DFT results

| Crystal | Space group | Case | Method | Surface energy γ [J/m²] |
|---|---|---|---|---|
| Sr2Ca6Ir (111) | Fm-3m, No. 225 | 19.5 Å film | PET-MAD-S 1.6 (machine-learned potential) | 0.4 |